Calculated properties

With r²SCAN+rVV10, we obtain for a W atom (in C5O5W; bonded to 5 C, and to 3 Ru of the surface) of the adsorbed product of the step W(CO)6 → W(CO)5* + CO* on pristine Ru(0001) (0.99 nm⁻² coverage) (remark: the product may have lower forms) a length of the shortest tungsten–carbon bond of 2.02 Å, a distance from W to its farthest bonded C neighbor of 2.20 Å, a shortest adsorbate–surface W–Ru distance of 2.64 Å, a longest W–Ru bond length to the surface of 3.23 Å and a height relative to the topmost heavy atom of the surface before adsorption of 2.2 Å.